Computed values

Within LDA on r2SCAN+rVV10 geometries, an unsupported 8-cation-layer Hf<sub>0.5</sub>Zr<sub>0.5</sub>O<sub>2</sub> (001) slab cleaved from the tetragonal P42/nmc phase (planes indexed in a 3.6 × 3.6 × 5.2 Å lattice, alternating hafnium and zirconium planes, 2 F replacing oxygen at each of 2 site(s) per 26 Å² per face) (remark: not checked against measurements) is found to have a parent bulk phase energy with the monoclinic (P21/c) bulk set to zero of 84.5 meV per cation.
Within HSE06-D3(BJ)//r2SCAN+rVV10, the reaction H* + H* → H2(g) (recombinative desorption) at two neighbouring top atoms (C-H and C-H) on H-covered diamond(111) (slab area 0.88 nm² per cell) (remark: r2SCAN+rVV10 missed its lab check on barriers; a spin crossing wasn't calculated) is found to have an activation energy of 4.48 eV and an overall energy barrier including desorption (largest rise from any state to a subsequent one) of 4.48 eV.
V_N near the interface of coherently strained Al<sub>0.25</sub>Ga<sub>0.75</sub>N on GaN(0001) (d = 6.2 Å from interface 2 into GaN, (000-1) N-face of GaN abutting Al<sub>0.25</sub>Ga<sub>0.75</sub>N, NN: 4 Ga) was studied in HSE06 (remark: one site in one model; this method missed its lab check), where its isotropic 69Ga hyperfine parameter at the most spin-polarized atom in charge state +2 equals 66.7 MHz.
Within PBEsol on HSE06 geometries, the N<sub>O</sub>–Sn<sub>Ga</sub> complex in InGaZnO<sub>4</sub> (indium gallium zinc oxide) (space group P2/m) (Ga and Zn ordered in rows, charge +1, spin 1/2, on the O site with 2 Ga and 2 Zn at a mean 2.03 Å, about C1 symmetry, nucleus: Ga with 4 O at 1.86 to 2.23 Å and 1 N at 1.92 Å, 1.92 Å from the atom with the most spin) is found to have an e²qQ/h for ⁶⁹Ga of 16.6 MHz and a ∫(ρ↑ − ρ↓) dV over the atom's Voronoi cell of -0.006 electrons.
A C atom (in C8H10O2Ru; bonded to 2 H, C and Ru; one of 2 alike) of the adsorbed product of the step Ru(dmbd)(CO)3 → Ru(dmbd)(CO)2* + CO* (dmbd = 2,3-dimethylbutadiene) on bare Co(0001) (coverage 1.19 per nm²) was studied in RPBE ΔSCF on r2SCAN+rVV10 geometries (remark: not checked against measurements; the product may have lower forms), where its core-level C 1s binding-energy shift (relative to C bonded to 2 H, C and Ru in gaseous Ru(dmbd)(CO)3, after adding the adsorbate-free surface's work function) equals -1.50 eV.
Within r2SCAN+rVV10, TiO<sub>2</sub> in the rutile structure with Ti partially replaced by Nd and Ta (1 and 1, respectively, in 8 formula units) (minimum-energy configuration among those examined, symmetry P1, at zero applied stress) (remark: not checked against measurements; functionals give different forms of the rutile cell) is found to have an effective number of neighbours coordinating neodymium of 5.9, a maximum Nd displacement from the ideal position of 0.40 angstrom, an average bond length at the Ta sites of 1.986 angstrom, a shortest nearest-neighbour bond length at Ta sites of 1.911 angstrom, an effective number of neighbours coordinating tantalum of 5.9 and a maximum Ta displacement from the ideal position of 0.13 angstrom.
N on O's site in alpha-quartz SiO2 (space group P3221) (charge 0, spin 1/2, about C1 symmetry, nucleus: N with 2 Si at 1.70 to 1.71 Å, part of the defect and with the most spin) was studied in HSE06, where its PAW-sphere p spin population of the atom equals 0.545 electrons.
Within r2SCAN+rVV10//rev-vdW-DF2, cleavage of chlorine from surface-bound SiClI<sub>2</sub>, with SiI<sub>2</sub> and Cl both staying adsorbed, on tetragonal MoSi<sub>2</sub>(112) terminated by silicon (remark: the same calculation in rev-vdW-DF2 missed its lab check; the saddle is mainly another motion than the bond's breaking) is found to have an E<sub>TS</sub> − E<sub>IS</sub>, with the adsorbed reactant as initial state of 0.23 eV.
Within ωB97X-D3(BJ), gaseous W(CO)2(N2) (name: dicarbonyl(dinitrogen)tungsten) is found to have a distance from central W to ligand C of 1.902 angstrom, a distance from central W to ligand N of 1.978 angstrom, a C-W-C bond angle of 86 ° and a C–W–N angle of 91 °.
Within r2SCAN-D4/SMD//B3LYP-D4, Si–O bond cleavage in Si(OH)<sub>3</sub>-OSiH<sub>3</sub> (a cluster model of SiO<sub>2</sub>) by H<sub>3</sub>PO<sub>4</sub> together with H<sub>3</sub>O⁺ in aqueous solution (1 M pre-complexed etchant, +3 explicit H2O, associative route, alternative to the lowest route found) (remark: this method missed its lab check) is found to have a free energy of activation ΔG<sub>act</sub> (25 °C, max. rise from reactants or any prior minimum) of 67.9 kJ/mol.
La<sub>Ga</sub> in GaP (gallium(III) phosphide) (neutral charge state) was studied in r2SCAN + T-matrix and Boltzmann transport (remark: this method missed its lab check; rough, as an atom is too loosely held to be harmonic), where its n<sub>defect</sub> for a 10% reduction in κ<sub>L</sub> at room temperature equals 1.7e+18 per cm³ and its n<sub>defect</sub> for a 50% reduction in κ<sub>L</sub> at room temperature equals 2.3e+19 per cm³.
the dissociation of adsorbed SiF(CH<sub>3</sub>)<sub>2</sub> into adsorbed Si(CH<sub>3</sub>)<sub>2</sub> and F on W(110) was studied in harmonic transition-state theory on optB88-vdW//rev-vdW-DF2 (remark: the same calculation in rev-vdW-DF2 missed its lab check on barriers), where its log10 k<sub>fwd</sub> (s⁻¹) at 200 °C equals 8.1, its log10 k<sub>fwd</sub> (s⁻¹) at 300 °C equals 9.0, its log10 k<sub>fwd</sub> (s⁻¹) at 400 °C equals 9.6 and its log10 of the reverse rate coefficient in s⁻¹ per surface site at 300 °C, for unit coverages of the reacting species equals 9.4.